crystal; case; theory; remark; result
a parallel bilayer of MgCl2 on PtS2 in AbC BcA stacking; sites lettered from the bottom, anions in capitals, strained to a common lattice; HSE06-D3(BJ) on r²SCAN+rVV10 geometries; not checked against measurements; electrostatic potential step (vacuum above minus below) 98.6 mV
SnSSe(S-Sn-Se)/SnSe₂ in AbC CbA stacking, SnSSe on top and its atoms listed from the bottom; anion positions in capital letters, lowest plane first, strained to remove the lattice mismatch; optB86b-vdW; not checked against measurements; electrostatic potential step (vacuum above minus below) 349.3 mV
bilayer of H-MoSeTe (Se-Mo-Te from the bottom) in AbA AbA stacking; site letters run upward through the stack, cations lowercase and anions uppercase; optB86b-vdW; not checked against measurements; electrostatic potential step (vacuum above minus below) 1306.9 mV
bilayer of GaSe-type GaInS2 (S-In-Ga-S from the bottom) on PtSe2 in AbC CbbC stacking; anion positions in capital letters, lowest plane first, strained to remove the lattice mismatch; rev-vdW-DF2; not checked against measurements; electrostatic potential step (vacuum above minus below) 326.9 mV
MoS₂ stack of 6 layers with layer stacking AbA BcB CaC AbA CaC BcB, sites lettered from the bottom; site letters run upward through the stack, cations lowercase and anions uppercase; HSE06-D3(BJ) on r²SCAN+rVV10 geometries; not checked against measurements; "electrostatic potential step (vacuum above minus below) -51.9 mV; out-of-plane 2D polarization (positive upward) -0.460 pC/m"
a parallel bilayer of GaSe-type AlSe on GaSe in AbbA AbbA stacking; sites lettered from the bottom, anions in capitals, strained to a common lattice; HSE06-D3(BJ) on r²SCAN+rVV10 geometries; not checked against measurements; electrostatic potential step (vacuum above minus below) 7.6 mV
parallel two-layer stack with HfSe₂ (AbC) below and CdCl₂ (BcA) above; anion positions in capital letters, lowest plane first, strained to remove the lattice mismatch; optB86b-vdW; not checked against measurements; "electrostatic potential step (vacuum above minus below) 21.7 mV; interlayer shear mode of rigid layers 12.4 cm-1; interlayer breathing mode of rigid layers 29.5 cm-1"
a bilayer of GaSe-type In2SSe (S-In-In-Se from the bottom) midway between AbbA BaaB and AbbA CbbC stacking; sites lettered from the bottom, anions in capitals; optB86b-vdW; not checked against measurements; electrostatic potential step (vacuum above minus below) 417.4 mV